Calculated properties

r2SCAN, with independent particles gives LiMn3O6 in Cm (gap: own, wavelength: 248, period: 100, width: 30, height: 150) a film refractive index at 248 nm of 2.46 and a film extinction coefficient at 248 nm of 1.68.